Calculated properties

Within HSE06 hybrid DFT, Re_Zr in free-standing monolayer 1T-ZrS2 (remark: a hybrid suits the metal reservoir poorly; not checked against measurements) is found to have a formation energy when neutral (from hcp Re and hcp Zr) of 4.69 eV. the gas-phase dissociation ZnMe(OCH2CF3)⁺ → Zn(OCH2CF3) + CH3⁺ was studied in ωB97M-V//ωB97X-D3(BJ) (remark: not checked against measurements), where its D(0 K) equals 3.36 eV. Within harmonic transition-state theory on rev-vdW-DF2, the reaction SiI2N(C(CH3)(NCH(CH3)2))(CH(CH3)2)* → iPr-amd* + SiI2* on Ni-terminated δ-Ni2Si(100) (axes b < a < c) (iPr-amd: N,N'-diisopropylacetamidinate) (remark: this method missed its lab check on barriers; a bond is so stretched that an adsorbate may be little more than its pieces) is found to have a log10 of the reverse reaction rate per site in s⁻¹ at unit coverages and 300 °C of 1.7. Within B2GP-PLYP-D3(BJ)//ωB97X-D3(BJ), the AsF4 + F channel of gas-phase AsF5 dissociation (remark: not checked against measurements) is found to have a bond dissociation energy D_0 of 4.28 eV. SiCl adsorbed on Si-terminated CoSi2(111) precovered with 10.8 O per nm² (surface cell area 1.12 nm²) was studied in rev-vdW-DF2 (remark: the surface itself rearranges; the layer rearranges into a lower form than its reference; an adsorbed state may be short-lived; the layer has a lower arrangement that the search missed; may include a further rebuilding of the surface), where its net adsorbate charge (Bader partitioning of the electron density) equals 0.13 e, its work function shift upon adsorption equals -0.02 eV and its largest harmonic frequency of the adsorbed species equals 535 1/cm. A C atom (in C12H34HfN4; bonded to 3 H and N; C-N 1.45 Å) of reacted Hf(NEtMe)4 (turned into C12H34HfN4 (with H2 from the slab, on O)) on α-cristobalite SiO2(101) surface with 4.9 single silanol groups per nm² (at a coverage of 0.61/nm²) was studied in HSE06 ΔSCF on r2SCAN+rVV10 geometries (remark: not checked against measurements; other products may be lower), where its XPS chemical shift of C 1s referenced to C bonded to 3 H and one N in TEMAHf vapor equals 1.38 eV. the gas-phase dissociative ionization e⁻ + BMe(NH2) → B(NH2) + CH3⁺ + 2 e⁻ was studied in ωB97M-V//ωB97X-D3(BJ) (remark: not checked against measurements), where its 0 K thermochemical threshold energy equals 12.58 eV. the aqueous cleavage of the Ge-Si bond of GeH2(SiH3)-SiH3 (a cluster model of SiGe) by two HF (3 further explicit waters, etchant at 1 mol/L, its parts already together, direct path with no adduct) was studied in ωB97M-V/SMD//B3LYP-D4 (remark: this method missed its lab check; ωB97M-V's barriers for Ge and SiGe are far above those from measured etch rates), where its gas-phase electronic contribution to the activation free energy at 25 °C equals 190.9 kJ mol⁻¹, its implicit solvation contribution to the free energy barrier at 25 °C equals -57.4 kJ mol⁻¹, its zero-point correction to the Gibbs free energy barrier at 25 °C equals -3.4 kJ mol⁻¹, its thermal enthalpy contribution to ΔG‡ at 25 °C equals 2.6 kJ mol⁻¹ and its ΔG‡ − ΔH‡ at 25 °C (entropic term, −TΔS‡) equals 46.1 kJ mol⁻¹. Within transition-state theory on HSE06-D3(BJ)//r2SCAN+rVV10, the reaction C3H7Cl2Si* + H* → C3H8 + Cl2Si* at a full inhibitor layer of trichloro(propyl)silane (bound by Si(nPr)Cl3 + H* → SiC3H7Cl2* + HCl; 2.5 per nm²) on a-HfO2 with a surface OH coverage of 6.7 per nm² (1.19 nm² supercell) (remark: r2SCAN+rVV10 missed its lab check on layers' densities and losses; a lower path may exist; one patch of a glass that a learned potential made; the loss may only thin the layer; with estimated vibrations) is found to have a log10(net TOF / s⁻¹) at 150 °C, without competing reactions of -16.6, a log10(net TOF / s⁻¹) at 250 °C, without competing reactions of -11.0, a log10(net TOF / s⁻¹) at 350 °C, without competing reactions of -7.2 and a log10(net TOF / s⁻¹) at 450 °C, without competing reactions of -4.5. (Y, Ta) co-doped monoclinic Hf0.5Zr0.5O2 (P21/c) with 6.25% Y and 6.25% Ta on the cation sites (epitaxially strained to the (001) plane of the polar phase at 0% biaxial strain, in its own lowest-energy orientation, single Hf14Zr14Y2Ta2O64 SQS) was studied in r2SCAN+rVV10, where its mean net Bader charge of Y equals 2.23 e, its mean net Bader charge of Hf equals 2.72 e, its mean net Bader charge of Zr equals 2.68 e, its mean net Bader charge of Ta equals 3.04 e and its mean net Bader charge of O equals -1.35 e. Within r2SCAN+rVV10, Gd/Nb co-doped tetragonal Hf0.5Zr0.5O2 (P42/nmc) with 12.5% Gd and 12.5% Nb on the cation sites (stress-free, Hf12Zr12Gd4Nb4O64 SQS supercell, one configuration) is found to have a mean net Bader charge of Gd of 2.23 e, a mean net Bader charge of Hf of 2.74 e, a mean net Bader charge of Zr of 2.70 e, a mean net Bader charge of Nb of 2.83 e and a mean net Bader charge of O of -1.34 e. Within r2SCAN meta-GGA, a Ga atom (bonded to 4 O; 3.79 Å from the defect) at interstitial H (charge +1; as a hydroxyl; nearest metals Zn at 2.4 Å, Zn at 2.4 Å, In at 2.7 Å, In at 3.4 Å and Ga at 3.5 Å) in amorphous In-Ga-Zn oxide (In:Ga:Zn = 2:2:1) (remark: not checked against measurements; a learned potential made the glass; without the cell's charged background, about 0.2 eV higher per unit of positive charge; with the core hole its sign may differ) is found to have a Ga 1s BE shift (initial state only) vs. mean Ga BE of the defect-free film of 0.11 eV and a Ga 1s binding energy shift without final-state effects, relative to the same atom in the absence of the defect of 0.07 eV. a 3-layer stack of WSe2 in AbA BcB CaC stacking (sites lettered from the bottom, anions in capitals) was studied in r2SCAN+rVV10, where its in-plane lattice parameter a constrained to the monolayer value equals 3.303 Å, its out-of-plane potential difference (top minus bottom, in vacuum) equals -95.1 mV and its out-of-plane 2D polarisation (positive upwards) equals -0.842 pC/m. Within RPBE//r2SCAN+rVV10, tricarbonyl(cycloheptatriene)molybdenum adsorbed on bare W(110) (1.13 nm² cell) (remark: not checked against measurements; the adsorbed molecule has a nearly broken bond) is found to have an adsorption energy of the intact molecule, negative when bound of -2.81 eV. Ga-site Se in free-standing GaSe single layer was studied in r2SCAN+rVV10, where its charge state with the lowest formation energy at midgap E_F equals -1 e. Within HSE06 on r2SCAN geometries, an O atom (bonded to 2 In and 1 Ga; 3.76 Å from the defect) at an O vacancy (charge +2; the missing O was bonded to 2 In and 2 Zn; nearest metals Zn at 2.2 Å, In at 2.4 Å, In at 2.4 Å, Ga at 3.0 Å and Zn at 3.5 Å) in amorphous InGaZnO4 (remark: such values missed their lab check; a learned potential made the glass; includes a lasting rearrangement of the glass) is found to have a C_Q (e²qQ/h) of ¹⁷O of 5.09 MHz. Within DFT (PBEsol), the (-112) twin boundary in monoclinic ZrO2 (remark: not checked against measurements; a lower structure may exist; may depend on the cell's size) is found to have a grain boundary energy of 1.285 J/m2. An O atom (in C3H6O2; bonded to C, and to Si of the surface) of reacted EtCOOH (inserted into a surface Si-Si bond) on H/Si(100)-(2×1) (1 ML, one H per dimer atom) (at a coverage of 0.85/nm²) was studied in PBEsol ΔSCF on r2SCAN+rVV10 geometries (remark: not checked against measurements; other products may be lower), where its core-level O 1s binding-energy shift (relative to O bonded to C in gaseous EtCOOH) equals -1.69 eV. Within rev-vdW-DF2, the sublimation 1/2 Ga2(OSiMe3)2H4(s) → GaC3H11OSi(g) (molecular crystal, space group C2/c, 2 formula units per primitive cell, hypothetical packing copied from the Al analogue) (remark: this method missed its lab check on differences between like compounds; this functional's sublimation energies depend on the pseudopotentials) is found to have a ΔE_sub (static, no vibrations) of 131.2 kJ mol⁻¹ and a heat of sublimation at 298 K (approximated as static energy − 2RT) of 126.2 kJ mol⁻¹. Within r2SCAN+rVV10, HBr/In2O3(111) (bixbyite phase, coverage 1.7 nm⁻², clean starting surface) (1.78 nm² surface cell) is found to have a ⟨q_Bader⟩ before modification, surface O sites taking up 1 added H of -1.24 e, a final-state mean Bader charge of surface oxygen bonded to 1 added H of -1.26 e, a starting mean length of the surviving O–In back bonds at surface O to which 1 added H will be bonded of 2.138 Å and a mean bond distance from surface O carrying 1 added H to its back-bonded In neighbours, intact bonds, after modification of 2.315 Å. Within LC-ωPBE-D3(BJ)/SMD//B3LYP-D4, HO2⁻-induced W–O scission in WO2(OH)-OWO2OH (a cluster mimicking WO3) in aqueous medium via a pathway that preserves the reagent's O–O bond (3 additional explicit H₂O, etchant at 1 mol L⁻¹, path starting with binding of the new group at the metal center) (remark: this method missed its lab check; in ωB97M-V/SMD it lies below a neighboring minimum, so is no barrier from that side; includes the metal's uptake of water; the metal may hold too few waters; forms with a further bridge, which can be much lower, were left out) is found to have a TS2 free energy referenced to the free reactants (H-transfer step, T = 25 °C) of -83.9 kJ mol⁻¹ and a ΔG‡ for W-O bond cleavage via TS3 measured from the separated reactants at 25 °C of -61.4 kJ mol⁻¹. Within HISS, near-interface V_O, SiO2 on Si-strained Si0.75Ge0.25(001) (d = 2.7 Å from interface 1 into a-SiO2, local coordination 2 × Si) (remark: one site in one model; shallow levels aren't counted) is found to have a stable charge state for E_F from E_V to E_C in Si0.75Ge0.25 of 0.00 e. An interstitial Fe atom (Fe_{i}) in β-Si3N4 (overall spin moment 3 μB when the defect charge is -1, 2 μB when it is -2, metastable arrangement when it is -2) was studied in r2SCAN meta-GGA (remark: this method missed its lab check), where its (2-/-) thermodynamic transition level above the valence band edge equals 4.21 eV and its (2-/-) thermodynamic transition level below the conduction band edge equals 0.78 eV. Within r2SCAN meta-GGA, a-InGaZnO (In:Ga:Zn = 5:1:6) with one O atom replaced by Cl (O site with Ga–O = 1.84 Å and In–O = 2.06, 2.16 Å before defect formation, E_F = E_CBM, chemical potentials from ½Cl2 and ½O2) (remark: a learned potential made the glass; not checked against measurements; one site in one model) is found to have a defect formation energy, q = +1 of 1.55 eV. An interstitial B atom (B_{i}) in Al3 Sc1 [Pm-3m] was studied in DFT (PBEsol) (remark: not checked against measurements), where its E_f − E_f,min for B sites, Al-rich limit bounded by zero native defect formation energy equals 0.00 eV, its E_f − E_f,min for B sites, Sc-rich limit bounded by zero native defect formation energy equals 0.00 eV and its defect formation energy relative to the lowest-energy B site, with chemical potentials halfway between their extremes equals 0.00 eV. Within CCSD(T)//ωB97X-D3(BJ), the gas-phase dissociation GeI2 → GeI + I (remark: not checked against measurements) is found to have a bond dissociation energy D_0 of 2.59 eV. Within r2SCAN+rVV10, strontium-doped HfO2 in the polar Pca2_1 phase, Sr on 3.12% of cation sites with compensating V_O on 1.56% of O sites ((111) epitaxial film, biaxial strain of -3%, alloy modelled by one Hf31SrO63 SQS, spatially uniform switching via a tetragonal structure) (remark: not checked against measurements; the tetragonal structure is no minimum here, so the path may pass by others) is found to have an activation barrier for ferroelectric switching of 63.0 meV per formula unit, an energy of the polarization-reversed state with respect to the starting state, for a fixed dopant arrangement of 48.4 meV per formula unit, a P_sp (half the switching charge along c) of 54.9 μC cm⁻² and an OOP spontaneous polarization of 33.1 μC cm⁻². Within r2SCAN meta-GGA, an interstitial N atom (N_{i}) in Al1 Ir1 [Pm-3m] (most stable site with zero-point energy, N next to 4 Al and 2 Ir, N taken from N2 gas) (remark: not checked against measurements; the real crystal is probably full of vacancies, unlike this ideal one) is found to have an E_sol (with ZPE) of 3.38 eV. Within PBEsol on rescaled r2SCAN geometries, a freestanding (111) thin film (t = 3.1 nm) of Cu [Fm-3m] (15 atomic layers thick, top surface covered by an ordered fluorine overlayer at 9 atoms nm⁻², T = 300 K, current ∥ [10-1]) (remark: not checked against measurements) is found to have a conductance per unit width in the ballistic limit of 36.2 G₀/nm, a ballistic conductance per unit cross-sectional area of 0.908 ×10¹⁵ S/m², a specific ballistic conductance (G/A) divided by its bulk value of 0.768, a (σ/τ)/(σ/τ)_bulk at equal constant τ of 0.619 and a ballistic conductance normalized to the clean-film value in the same crystallographic direction of 0.773. Within r2SCAN on r2SCAN+rVV10 geometries, a surface O atom (bonded to 3 Al; 2.4 Å below the adsorbate-free surface's top heavy atom) beside reacted AlMe3 (split into C2H6Al (on F) and CH3 (on Al)) on a-Al2O3 with F coverage of 7.2 nm⁻² (at a coverage of 0.90/nm²) (remark: one small patch, and a learned potential made the glass; the surface is metastable, as it has a lower form; other products may be lower) is found to have a Bader charge on O in the ground state of -1.65 e and a Q_Bader of O (final state, incl. core-hole charge) of -0.93 e. Within r2SCAN meta-GGA, C11b WSi2 with Al substituted on Si sites at the (112)[1-10] symmetric tilt grain boundary (solute coverage of one atom per 0.82 nm²) (remark: not checked against measurements) is found to have a solute-induced change in the work of separation per solute atom in the Rice-Wang model, lowest-energy site on either fracture surface (negative = embrittling) of 0.39 eV, a change in the Griffith work of interfacial separation due to the solute (most stable site on either fracture surface) of 0.08 J/m2 and a surface segregation energy from a substitutional site in bulk WSi2, solute at its most stable site on either fracture surface (negative if bound) of 0.29 eV. an O vacancy with added N near the interface of amorphous Al2O3 on amorphous InGaZnO4 (1.6 Å into the amorphous InGaZnO4 from interface 2) was studied in HSE06 hybrid DFT (remark: one site in one model; a metastable level; includes a wider rearrangement of the stack; this method missed its lab check), where its +2/+1 CTL referenced to the VBM of amorphous InGaZnO4 equals 1.55 eV.